First-principles data

| formula | system | theory | remark | ¹¹B isotropic HFCC [MHz] | axial part b of the boron-11 hyperfine tensor (where A∥ = a + 2b) [MHz] |
|---|---|---|---|---|---|
| h-BN | B<sub>N</sub>-N<sub>B</sub> complex, at the measured lattice, charge +1, spin 1/2, about Cs symmetry, nucleus: B with 3 N at 1.44 to 1.54 Å, 1.54 Å from the atom with the most spin | DFT-HSE06 | in a test radical the isotropic part was over 25% off the all-electron value | -12.3 | 1.76 |